With rev-vdW-DF2, we obtain for CHCHCHCH on the Al-terminated (001) surface of θ-phase CuAl2 a shortest adsorbate-to-substrate C–Al bond distance of 1.96 Å, a longest carbon-hydrogen bond length in the adsorbate of 1.11 Å and a maximum C-C bond length within the adsorbate of 1.53 Å.